{"compound": "NaMgSbCl₆", "space_group": "P312", "method": "MACE-MPA-0+D3(BJ) (machine-learned potential)", "remark": "without LO-TO splitting", "highest zone-center phonon frequency [cm⁻¹]": 275}
{"compound": "calcium silver sulfide CaAg₂S₂", "space_group": "P-3m1", "system": "pressure: 5 GPa", "method": "HSE03", "mean electron effective mass [electron masses]": 0.22}